DFT results

Q: What does r2SCAN on HSE06 geometries give for the complex formed by chlorine incorporated on the carbon sublattice and vanadium incorporated on the silicon sublattice in 4H-CSi (4H polytype, charge +3, spin 1/2, on the quasi-cubic site of C and the quasi-cubic site of Si, about Cs symmetry, nucleus: C with 4 Si at 1.85 to 1.89 Å, 3.96 Å from the atom with the most spin, mean of 2 alike) (remark: in a test radical the isotropic part was over 25% off the all-electron value)?
A: The isotropic ¹³C hyperfine coupling a is 9.62 MHz and the axial ¹³C hyperfine coupling b (A∥ = a + 2b) is 1.18 MHz.

Q: What does PBEsol on HSE06 geometries give for N(C)–Sn(C) in C (space group Fd-3m) (charge 0, spin 1/2, about Cs symmetry, nucleus: C with 3 C at 1.49 to 1.50 Å, with the most spin)?
A: The isotropic ¹³C hyperfine coupling a is 126 MHz, the axial ¹³C hyperfine coupling b (A∥ = a + 2b) is 57.8 MHz and the net spin on the atom (in its Voronoi cell) is 0.487 electrons.